DFT results

| Compound | Case | Theory | Remark | Result |
|---|---|---|---|---|
| hydroxylated m-HfO2(-111) slab with 2.3 singly coordinated and 2.3 bridge-bonded OH groups per nm² of surface | C atom (bonded to 3 H and Hf) of intact adsorbed Hf(MeCp)2Me(OMe), 0.76 nm⁻² coverage | HSE06 ΔSCF on r²SCAN+rVV10 geometries | not checked against measurements | core-level C 1s binding-energy shift (relative to C bonded to 3 H and Hf in gaseous Hf(MeCp)2Me(OMe)) -0.52 eV |
| α-cristobalite SiO2(101) with 4.9 single silanols per nm² | C atom (in a molecule with no bond to the surface; bonded to H and 2 C; one of 5 alike) of intact adsorbed benzaldehyde, coverage 0.61 per nm² | r²SCAN ΔSCF on r²SCAN+rVV10 geometries | not checked against measurements | core-level C 1s binding-energy shift (relative to C bonded to H and 2 C in gaseous benzaldehyde, 1.38 and 1.40 Å from its heavy neighbours) -0.08 eV; initial-state part of the C 1s shift (relative to C bonded to H and 2 C in gaseous benzaldehyde, 1.38 and 1.40 Å from its heavy neighbours) 0.60 eV; final-state (screening) part of the C 1s shift (relative to C bonded to H and 2 C in gaseous benzaldehyde, 1.38 and 1.40 Å from its heavy neighbours) -0.68 eV |
| hydroxylated α-Al2O3(0001) surface with 15.3 bridging OH groups per nm² | C atom (in C6H6N; bonded to H and 2 C; one of 5 alike) of the adsorbed product of the step OH* + aniline → NHPh* + H2O, 0.73 nm⁻² coverage | PBEsol ΔSCF on r²SCAN+rVV10 geometries | not checked against measurements; the product may have lower forms | core-level C 1s binding-energy shift (relative to C bonded to H and 2 C in gaseous aniline, 1.39 and 1.40 Å from its heavy neighbours) -1.56 eV |
| bare Ru(0001) | C atom (in C10H9Ru; bonded to 2 C and Ru, and to 3 Ru of the surface) of the adsorbed product of the step RuCp2 → C10H9Ru* + H* (RuCp2 dissociates at a C-H bond of a ring), coverage 0.99 per nm² | RPBE ΔSCF on r²SCAN+rVV10 geometries | not checked against measurements; the product may have lower forms | chemical shift of the carbon 1s binding energy relative to C with one H, 2 C and one Ru as neighbours in ruthenocene vapour, with the surface's pre-adsorption work function added -0.49 eV |
| Si(100)-(2×1) with every dimer capped by one OH and one H, the OH groups aligned on one side of the row | C atom (in a molecule with no bond to the surface; bonded to H, O and 2 C) of intact adsorbed iPrOH, 0.85 nm⁻² coverage | HSE06 ΔSCF on r²SCAN+rVV10 geometries | not checked against measurements | core-level C 1s binding-energy shift (relative to C bonded to H, O and 2 C in gaseous iPrOH) -1.30 eV |
| clean RuAl(110) surface | C atom (in C5MoO5; bonded to O and Mo, and to 2 Ru and Al of the surface) of reacted Mo(CO)6 (split into C5MoO5 (on Al and Ru) and CO (on Al and Ru)), 1.00 nm⁻² coverage | PBEsol ΔSCF on r²SCAN+rVV10 geometries | not checked against measurements; other products may be lower | chemical shift ΔEb of the C 1s photoelectron line after adding the work function of the surface without adsorbates, taking C attached to O and Mo in gas-phase Mo hexacarbonyl as zero -3.37 eV |
| bare C54-phase TiSi2(001) | C atom (bonded to 3 H and C) of intact adsorbed Pt(MeCp)Me3, 0.64 nm⁻² coverage | PBEsol ΔSCF on r²SCAN+rVV10 geometries | not checked against measurements; the thin slab distorts; the surface is metastable, as it has a lower form; partly dissociated, with a bond stretched by over 18%; at best metastable, as a reacted form is lower | core-level C 1s binding-energy shift (relative to C bonded to 3 H and C in gaseous Pt(MeCp)Me3, after adding the adsorbate-free surface's work function) -1.84 eV |
| bare (110)-oriented molybdenum surface | C atom (bonded to 3 H and C) of intact adsorbed BuSH, 0.89 nm⁻² coverage | RPBE ΔSCF on r²SCAN+rVV10 geometries | not checked against measurements; at best metastable, as a reacted form is lower; the hole is probably overscreened in this small cell | core-level C 1s binding-energy shift (relative to C bonded to 3 H and C in gaseous BuSH, after adding the adsorbate-free surface's work function) -1.07 eV |